First-principles data

compound & space group & measured & functional & remark & formation energy per atom [eV per atom] \\
\hline
high-pressure δ-V2O5 & - & V2O5 (Pmmn): formation enthalpy -1552 kJ/mol, or -2.298 eV/atom (298 K) & AM05 & doubtful: it includes the strain energy of another functional's geometry & -2.42 \\
Sn2Pd4La & I4/mcm & - & PBEsol & - & -0.76 \\
Zn2Cu3Mg & P6_3/mmc & - & optPBE-vdW & doubtful: it includes the strain energy of another functional's geometry & -0.09 \\
ordered Cs2As0.5P2.5 & Cm & - & r2SCAN & - & -0.60 \\
CrTi4N4 & I4/m & - & PBEsol & - & -1.63 \\
Zn2Ni3Hf & P-3m1 & - & PET-OMat-S (machine-learned potential) & - & -0.35 \\
Ni3Sb & Pm-3m & Ni3Sb (δ, Pmmn): formation enthalpy -75.3 kJ/mol & PBEsol & - & -0.18 \\
BaSr3Au4Sn2 & C2 & - & r2SCAN & - & -0.81 \\
Ag2RbCsBr6 & I-4m2 & - & BEEF-vdW & - & -1.09 \\
Pt5Ti5Ge3Si2 & R3m & - & r²SCAN+D3(BJ) & doubtful: it includes the strain energy of another functional's geometry & -1.00 \\
PdNb2Zr2 & I4/mmm & - & MACE-MPA-0 (machine-learned potential) & - & -0.32 \\
CuHfSc & P4/nmm & - & rev-vdW-DF2 & doubtful: it includes the strain energy of another functional's geometry & -0.14 \\
Cu5Rh & C2/m & - & PBEsol & - & 0.03 \\
CsMnBr3 & P63/mmc & - & WC & not the ground state & -1.53 \\
Cu2SnCl6 & R-3 & - & r²SCAN+rVV10 & - & -0.96 \\
CrNbTaBa3O9 & P3m1 & - & PBEsol & - & -2.90 \\
Zn4CdS3Te2 & Imm2 & - & r2SCAN & - & -0.74 \\
VPt4 & I4/m & - & rMS-RPBEl & doubtful: it includes the strain energy of another functional's geometry & -0.42 \\
ZrCuP2 & P4/nmm & - & PET-OMAD-S (machine-learned potential) & - & -0.90 \\
Ti6AsPO & Cm & - & WC & - & -1.34 \\
AgCaSb & Pnma & - & r2SCAN & doubtful: it includes the strain energy of another functional's geometry & -0.79 \\
B-Ta2O5 & C2/c & Ta2O5 (phase not stated): formation enthalpy -489 kcal/mol (298 K) & WC & doubtful: it includes the strain energy of another functional's geometry & -2.89 \\
Sr3Zr2PbO9 & P-3m1 & - & LDA & doubtful: it includes the strain energy of another functional's geometry & -3.07 \\
Ca2SiSe4 & Cmmm & - & PBEsol+D3(BJ) & doubtful: it includes the strain energy of another functional's geometry & -1.18 \\